Computed values

compound; system; functional; remark; energy of the transition state relative to the gas-phase reactant [eV]
decomposition of CH3CH2I* to CH2CH2I* + H* over Mo(110) in the presence of coadsorbed cyclopentadienyl (Cp) at 2.3 nm⁻²; cell cross-section 1.75 nm^2; RPBE//rev-vdW-DF2; "any barrier to entering the layer is left out; the saddle is mainly another motion than the bond's breaking; further bonds break past the saddle"; 0.07